{"formula": "dissociation of adsorbed MoCl₅ into adsorbed MoCl₄ and Cl on Al-precovered Mo(110) (14.3 Al atoms per nm²)", "case": "1.12 nm² cell", "xc": "r²SCAN+rVV10//rev-vdW-DF2", "remark": "the same calculation in rev-vdW-DF2 missed its lab check on clean surfaces' barriers; it may split as it lands", "forward barrier Ea,fwd, referenced to the adsorbed reactant [eV]": 0.06}
{"formula": "H elimination from adsorbed cyclo[CH(SiH₃)CHCHCHCH] to cyclo[CH(SiH₂)CHCHCHCH]* and H* on the tetragonal MoSi₂(110) surface terminated by both Mo and Si", "xc": "optB88-vdW//rev-vdW-DF2", "remark": "the same calculation in rev-vdW-DF2 missed its lab check; an earlier saddle may be higher", "forward barrier Ea,fwd, referenced to the adsorbed reactant [eV]": 0.21, "saddle-point energy with respect to the gaseous reactant [eV]": -2.03}